formula  space group  case  method  remark  result
tetrataenite (FeNi)  -  (110) face, 3.5 Å slab  PBEsol  -  DOS near E$_F$ (about ±0.2 eV) 0.995 states/eV per atom; spin polarisation in the vicinity of the Fermi level -64.94 %; largest single-site spin moment (m$_{max}$) 2.835 Bohr magnetons
IrCuZnGa  -  (100) film, about 10 Å thick, with Li for the outermost Cu  LDA  doubtful  DOS near E$_F$ (about ±0.2 eV) 0.363 states/eV per atom
Pt2Au2Cu3  P-1  (001) surface, 12.3 Å film  HSE06  -  DOS near E$_F$ (about ±0.2 eV) 0.275 states/eV per atom
Pd$_5$Te (010)  C2/m  4.0 Å slab  HSEsol  doubtful  DOS near E$_F$ (about ±0.2 eV) 0.496 states/eV per atom